First-principles data

gas-phase reaction WOCl4(OH2) → WOCl4 + H2O / ωB97M(2)//PBE0-D3(BJ) (remark: this method missed its lab check) / bond-breaking enthalpy at 298 K 61.7 kJ/mol
gas-phase reaction SnMe3(NHiPr) → SnMe3 + NHiPr / ωB97M(2)//PBE0-D3(BJ) (remark: not checked against measurements) / bond-breaking enthalpy at 298 K 305.4 kJ/mol
the gas-phase reaction Cr(acac)3 → Cr(acac)2 + acac, acac: acetylacetonato / ωB97M(2)//PBE0-D3(BJ) (remark: not checked against measurements) / bond-breaking enthalpy at 298 K 333.1 kJ/mol
gas-phase reaction TaCl4(acac) → TaCl3(acac) + Cl, acac: acetylacetonato / r²SCAN-D4//PBE0-D3(BJ) / bond-breaking enthalpy at 298 K 357.2 kJ/mol
gas-phase reaction Rh(thd)(CO)2 → Rh(CO)2 + thd, thd: 2,2,6,6-tetramethyl-3,5-heptanedionato / CCSD(T)//PBE0-D3(BJ) (remark: not checked against measurements) / bond-breaking enthalpy at 298 K 433.8 kJ/mol
gas-phase reaction Si(vinyl)Cl3 → SiCl3 + vinyl / ωB97M(2)//PBE0-D3(BJ) (remark: not checked against measurements) / bond-breaking enthalpy at 298 K 428.2 kJ/mol
gas-phase reaction Ir(guan)3 → Ir(guan)2 + guan, guan: N,N'-diisopropyl-2-dimethylamidoguanidinato / ωB97M(2)//PBE0-D3(BJ) (remark: not checked against measurements) / bond-breaking enthalpy at 298 K 304.6 kJ/mol
gas-phase reaction TeMeCl → TeMe + Cl / CCSD(T)//PBE0-D3(BJ) (remark: spin-orbit coupling is treated only roughly) / bond-breaking enthalpy at 298 K 250.2 kJ/mol
gas-phase reaction GaCl2(NC4H8) → GaCl2 + NC4H8, NC4H8: pyrrolidino / ωB97M(2)//PBE0-D3(BJ) (remark: not checked against measurements) / bond-breaking enthalpy at 298 K 313.3 kJ/mol
gas-phase reaction TaCl4(hmds) → TaCl4 + hmds, hmds: bis(trimethylsilyl)amido / ωB97M-V//PBE0-D3(BJ) (remark: not checked against measurements) / bond-breaking enthalpy at 298 K 367.3 kJ/mol / Gibbs free energy of reaction at 298 K and 1 bar 295 kJ/mol / Gibbs free energy of reaction at 500 K and 1 bar 246 kJ/mol / Gibbs free energy of reaction at 700 K and 1 bar 199 kJ/mol
the gas-phase reaction TiF4(NCMe) → TiF4 + MeCN, NCMe: acetonitrile / PBE0-D3(BJ) (remark: not checked against measurements) / bond-breaking enthalpy at 298 K 46.0 kJ/mol / reaction entropy at a temperature of 298 K and a pressure of 1 bar 127 J/(mol K)
the gas-phase reaction Ge(hfac)2 → Ge(hfac) + hfac, hfac: hexafluoroacetylacetonato / PBE0-D3(BJ) (remark: not checked against measurements) / bond-breaking enthalpy at 298 K 305.6 kJ/mol / reaction entropy at a temperature of 298 K and a pressure of 1 bar 205 J/(mol K)
gas-phase reaction YCp3(C2H4) → YCp3 + C2H4 / ωB97M-V//PBE0-D3(BJ) (remark: not checked against measurements) / bond-breaking enthalpy at 298 K 20.5 kJ/mol / Gibbs free energy of reaction at 298 K and 1 bar -19 kJ/mol / Gibbs free energy of reaction at 500 K and 1 bar -46 kJ/mol / Gibbs free energy of reaction at 700 K and 1 bar -72 kJ/mol
the gas-phase reaction Cu(hfac)(CO) → Cu(hfac) + CO, hfac: hexafluoroacetylacetonato / PBE0-D3(BJ) (remark: this method missed its lab check) / bond-breaking enthalpy at 298 K 161.1 kJ/mol / reaction entropy at a temperature of 298 K and a pressure of 1 bar 148 J/(mol K)
gas-phase reaction SeMeF → SeMe + F / ωB97M-V//PBE0-D3(BJ) / bond-breaking enthalpy at 298 K 336.8 kJ/mol / Gibbs free energy of reaction at 298 K and 1 bar 301 kJ/mol / Gibbs free energy of reaction at 500 K and 1 bar 276 kJ/mol / Gibbs free energy of reaction at 700 K and 1 bar 251 kJ/mol
the gas-phase reaction ZrCl3(OSiMe3) → ZrCl3 + OSiMe3 / r²SCAN-D4//PBE0-D3(BJ) (remark: not checked against measurements) / bond-breaking enthalpy at 298 K 543.2 kJ/mol
gas-phase reaction Hf(OMe)4(AsH3) → Hf(OMe)4 + AsH3 / CCSD(T)//PBE0-D3(BJ) (remark: not checked against measurements) / bond-breaking enthalpy at 298 K 10.5 kJ/mol
gas-phase reaction TaMe5 → TaMe4 + Me / CCSD(T)//PBE0-D3(BJ) / bond-breaking enthalpy at 298 K 238.0 kJ/mol
gas-phase reaction Hf(OMe)4(NCMe) → Hf(OMe)4 + MeCN, NCMe: acetonitrile / ωB97M-V//PBE0-D3(BJ) (remark: not checked against measurements) / bond-breaking enthalpy at 298 K 27.6 kJ/mol / Gibbs free energy of reaction at 298 K and 1 bar -9 kJ/mol / Gibbs free energy of reaction at 500 K and 1 bar -36 kJ/mol / Gibbs free energy of reaction at 700 K and 1 bar -62 kJ/mol
gas-phase reaction TeCl(OiPr) → TeCl + OiPr / ωB97M-V//PBE0-D3(BJ) (remark: not checked against measurements; spin-orbit coupling is treated only roughly) / bond-breaking enthalpy at 298 K 220.7 kJ/mol / Gibbs free energy of reaction at 298 K and 1 bar 173 kJ/mol / Gibbs free energy of reaction at 500 K and 1 bar 139 kJ/mol / Gibbs free energy of reaction at 700 K and 1 bar 105 kJ/mol
gas-phase reaction Ni(CO)3(PF3) → Ni(CO)3 + PF3 / PBE0-D3(BJ) (remark: this method missed its lab check) / bond-breaking enthalpy at 298 K 110.4 kJ/mol / reaction entropy at a temperature of 298 K and a pressure of 1 bar 165 J/(mol K)
gas-phase reaction SbCl3(thf) → SbCl3 + THF, thf: tetrahydrofuran / r²SCAN-D4//PBE0-D3(BJ) (remark: not checked against measurements; a ligand is only loosely held) / bond-breaking enthalpy at 298 K 38.9 kJ/mol
gas-phase reaction As(OMe)3 → As(OMe)2 + OMe / ωB97M(2)//PBE0-D3(BJ) (remark: not checked against measurements) / bond-breaking enthalpy at 298 K 330.4 kJ/mol
gas-phase reaction GaH2(CF3) → GaH2 + CF3 / ωB97M-V//PBE0-D3(BJ) (remark: not checked against measurements) / bond-breaking enthalpy at 298 K 312.6 kJ/mol / Gibbs free energy of reaction at 298 K and 1 bar 268 kJ/mol / Gibbs free energy of reaction at 500 K and 1 bar 237 kJ/mol / Gibbs free energy of reaction at 700 K and 1 bar 208 kJ/mol
gas-phase reaction InH2(OSiMe3) → InH2 + OSiMe3 / PBE0-D3(BJ) (remark: not checked against measurements) / bond-breaking enthalpy at 298 K 384.5 kJ/mol / reaction entropy at a temperature of 298 K and a pressure of 1 bar 161 J/(mol K)
gas-phase reaction Sc(nPr)3 → Sc(nPr)2 + nPr / r²SCAN-D4//PBE0-D3(BJ) (remark: not checked against measurements) / bond-breaking enthalpy at 298 K 274.0 kJ/mol
gas-phase reaction Hf(MeCp)(OEt)3 → Hf(MeCp)(OEt)2 + OEt / PBE0-D3(BJ) (remark: not checked against measurements) / bond-breaking enthalpy at 298 K 444.7 kJ/mol / reaction entropy at a temperature of 298 K and a pressure of 1 bar 199 J/(mol K)
gas-phase reaction CrCl4 → CrCl3 + Cl / ωB97M-V//PBE0-D3(BJ) / bond-breaking enthalpy at 298 K 221.8 kJ/mol / Gibbs free energy of reaction at 298 K and 1 bar 178 kJ/mol / Gibbs free energy of reaction at 500 K and 1 bar 149 kJ/mol / Gibbs free energy of reaction at 700 K and 1 bar 121 kJ/mol
the gas-phase reaction SMe → S + Me / ωB97M(2)//PBE0-D3(BJ) (remark: not checked against measurements) / bond-breaking enthalpy at 298 K 306.0 kJ/mol
gas-phase reaction SnMe(NH2)3 → Sn(NH2)3 + Me / ωB97M-V//PBE0-D3(BJ) / bond-breaking enthalpy at 298 K 275.1 kJ/mol / Gibbs free energy of reaction at 298 K and 1 bar 231 kJ/mol / Gibbs free energy of reaction at 500 K and 1 bar 200 kJ/mol / Gibbs free energy of reaction at 700 K and 1 bar 168 kJ/mol
gas-phase reaction Rh(acac)(chd) → Rh(chd) + acac, acac: acetylacetonato, chd: 1,3-cyclohexadiene / r²SCAN-D4//PBE0-D3(BJ) (remark: not checked against measurements; a structure keeps a stray imaginary mode) / bond-breaking enthalpy at 298 K 456.2 kJ/mol
gas-phase reaction SbCl3(py) → SbCl3 + pyridine, py: pyridine / ωB97M(2)//PBE0-D3(BJ) (remark: not checked against measurements) / bond-breaking enthalpy at 298 K 49.2 kJ/mol